DFT results

We ran r2SCAN meta-GGA on Cu substituting for Si at the Σ13 (510)[001] symmetric tilt grain boundary in diamond-cubic Si (substituting for Si 0.3 Å from the boundary plane, charge 0, one solute atom per 1.51 nm²) (remark: not checked against measurements) and found that its segregation energy from a substitutional site in bulk Si (negative if bound) is -0.55 eV.